Calculated properties

Task: estimate the DFT (PBEsol) result for orthorhombic CoRu2Si6 in Immm.
Answer: DOS within ~0.4 eV of E_F 0.338 states/eV per atom

Q: What does DFT (r2SCAN) give for a neutral B interstitial in Ti2HfCN2 in P3m1 (24-atom cell)?
A: The DOS within ~0.4 eV of E_F is 0.327 states/eV per atom.

Q: What does DFT (r2SCAN) give for Pd on the Ni site (Pd(Ni)) in monoclinic Al2CoNi in P2/m (1 in every 8 substituted)?
A: The DOS within ~0.4 eV of E_F is 0.534 states/eV per atom, the degree of spin polarisation around E_F is -32.85 %, the total spin magnetic moment of the cell is 8.061 Bohr magnetons and the largest local magnetic moment (spin contribution) is 1.092 Bohr magnetons.

Q: What does DFT (PBEsol) give for a neutral P vacancy defect (Vac(P)) in trigonal Ga3PSb2 in P3m1 (24-atom simulation cell)?
A: The DOS within ~0.4 eV of E_F is 0.269 states/eV per atom.

Task: estimate the PBE+D3(BJ) result for trigonal S2Te2VW in P3m1.
Answer: DOS within ~0.4 eV of E_F 0.336 states/eV per atom, degree of spin polarisation around E_F -26.36 % and largest local magnetic moment (spin contribution) 0.679 Bohr magnetons

Q: What does GFN1-xTB (tight binding) give for monoclinic C3Si4Sn in Cm?
A: The DOS within ~0.4 eV of E_F is 0.119 states/eV per atom.

Q: What does WC give for Mo on the Ti site (Mo(Ti)) (3-fold site) in titanium aluminum carbide 312 MAX phase (16.7% Mo doping) (remark: doubtful: the average over energy may be far from the value at the Fermi level itself, and can even change the other way)?
A: The DOS within ~0.4 eV of E_F is 0.327 states/eV per atom.

Task: estimate the DFT (PBEsol) result for ZnAg3 in P63/mmc.
Answer: DOS within ~0.4 eV of E_F 0.271 states/eV per atom

Task: estimate the DFT (r2SCAN) result for neutral In on the Ti site (In(Ti)) in InNTi2 MAX phase (32-atom simulation cell).
Answer: DOS within ~0.4 eV of E_F 0.486 states/eV per atom

Task: estimate the DFT (r2SCAN) result for Ga substituting for Ge (next to 1 Ge and 3 Si) in SnGe2Si5 in P3m1 (1 in 8).
Answer: DOS within ~0.4 eV of E_F 0.077 states/eV per atom

Task: estimate the DFT (r2SCAN) result for TaVN2 in P-6.
Answer: DOS within ~0.4 eV of E_F 0.203 states/eV per atom

Q: What does DFT (r2SCAN) give for orthorhombic N5Nb2TaZr2 in Imm2?
A: The DOS within ~0.4 eV of E_F is 0.374 states/eV per atom.